Simulation summary

Formula & Theory & Remark & Result \\
\hline
a single Rh adatom at an A step (with a square microfacet) of Ag(111) & transition-state theory on r2SCAN+rVV10 & this method missed its lab check on barriers; the adatom is metastable, as it's lower once it enters or rearranges the surface & rate per path of descending the step by a hop (25 °C) 1.2 s⁻¹; rate per path of descending the step by a hop (100 °C) 340 s⁻¹; rate per path of descending the step by a hop (250 °C) 210000 s⁻¹; rate per path of descending the step by a hop (400 °C) 7.6e+06 s⁻¹ \\
a single Cr adatom at a close-packed step of Al(100) & transition-state theory on RPBE with r2SCAN+rVV10's prefactor & the same calculation in r2SCAN+rVV10 missed its lab check on barriers & rate per path of descending the step by a hop (25 °C) 0.019 s⁻¹; rate per path of descending the step by a hop (100 °C) 15 s⁻¹; rate per path of descending the step by a hop (250 °C) 31000 s⁻¹; rate per path of descending the step by a hop (400 °C) 2.1e+06 s⁻¹ \\
a single Au adatom at a B step (with a triangular microfacet) of Re(0001) & transition-state theory on PBEsol with r2SCAN+rVV10's prefactor & the same calculation in r2SCAN+rVV10 missed its lab check on barriers & rate per path of descending the step by a hop (25 °C) 2.7e+09 s⁻¹; rate per path of descending the step by a hop (100 °C) 8.3e+09 s⁻¹; rate per path of descending the step by a hop (250 °C) 2.9e+10 s⁻¹ \\
one adsorbed magnesium atom at a step with a triangular microfacet (B type) on the (0001) surface of ruthenium & transition-state theory on PBEsol & the same calculation in r2SCAN+rVV10 missed its lab check on barriers & rate per path of descending the step by a hop (25 °C) 36 s⁻¹; rate per path of descending the step by a hop (100 °C) 5500 s⁻¹; rate per path of descending the step by a hop (250 °C) 1.7e+06 s⁻¹; rate per path of descending the step by a hop (400 °C) 4.1e+07 s⁻¹ \\
lone Mg adatom at a step of Pt(100) whose edge runs along a close-packed row & transition-state theory on RPBE with r2SCAN+rVV10's prefactor & the same calculation in r2SCAN+rVV10 missed its lab check on barriers & rate per path of descending the step by a hop (25 °C) 0.057 s⁻¹; rate per path of descending the step by a hop (100 °C) 37 s⁻¹; rate per path of descending the step by a hop (250 °C) 59000 s⁻¹; rate per path of descending the step by a hop (400 °C) 3.6e+06 s⁻¹ \\
one adsorbed magnesium atom at a step with a triangular microfacet (B type) on the (0001) surface of titanium & transition-state theory on r2SCAN+rVV10 with PBEsol's prefactor & this method missed its lab check on barriers & rate per path of descending the step by a hop (25 °C) 0.86 s⁻¹; rate per path of descending the step by a hop (100 °C) 280 s⁻¹; rate per path of descending the step by a hop (250 °C) 200000 s⁻¹; rate per path of descending the step by a hop (400 °C) 7.9e+06 s⁻¹ \\
lone Al adatom at a step of Nb(110) whose edge runs along a close-packed row & transition-state theory on RPBE with PBEsol's prefactor & the same calculation in r2SCAN+rVV10 missed its lab check on barriers; the slab's magnetism may be an artefact & rate per path of descending the step by a hop (25 °C) 0.015 s⁻¹; rate per path of descending the step by a hop (100 °C) 13 s⁻¹; rate per path of descending the step by a hop (250 °C) 27000 s⁻¹; rate per path of descending the step by a hop (400 °C) 1.9e+06 s⁻¹ \\
single Ir adatom at a type-A step edge (square microfacet) of Au(111) & transition-state theory on RPBE with r2SCAN+rVV10's prefactor & the same calculation in r2SCAN+rVV10 missed its lab check on barriers; the adatom is metastable, as it's lower once it enters or rearranges the surface & rate per path of descending the step by a hop (25 °C) 30 s⁻¹; rate per path of descending the step by a hop (100 °C) 4700 s⁻¹; rate per path of descending the step by a hop (250 °C) 1.5e+06 s⁻¹; rate per path of descending the step by a hop (400 °C) 3.8e+07 s⁻¹ \\
single Mg adatom at a type-A step edge (square microfacet) of Pd(111) & transition-state theory on RPBE with PBEsol's prefactor & the same calculation in r2SCAN+rVV10 missed its lab check on barriers; the slab's magnetism may be an artefact & rate per path of descending the step by a hop (25 °C) 20000 s⁻¹; rate per path of descending the step by a hop (100 °C) 880000 s⁻¹; rate per path of descending the step by a hop (250 °C) 6.4e+07 s⁻¹; rate per path of descending the step by a hop (400 °C) 6.9e+08 s⁻¹ \\
one adsorbed gold atom at a step with a triangular microfacet (B type) on the (0001) surface of osmium & transition-state theory on RPBE with r2SCAN+rVV10's prefactor & the same calculation in r2SCAN+rVV10 missed its lab check on barriers & rate per path of descending the step by a hop (25 °C) 6.4e+06 s⁻¹; rate per path of descending the step by a hop (100 °C) 7e+07 s⁻¹; rate per path of descending the step by a hop (250 °C) 1.1e+09 s⁻¹; rate per path of descending the step by a hop (400 °C) 4.9e+09 s⁻¹ \\